* ordered ZnTe0.2Se0.8 (I-4m2, no. 119): HSE06+D3 B (HSE06) 66 GPa, modulus of rigidity from HSE06 28 GPa, HSE06 Young's modulus 74 GPa, mean sound velocity v_m 2.541 km/s, minimum single-crystal shear modulus G_min 17.3 GPa
* FeSi-type OsSi (P213, no. 198): HSE06 B (HSE06) 247 GPa, modulus of rigidity from HSE06 105 GPa, HSE06 Young's modulus 276 GPa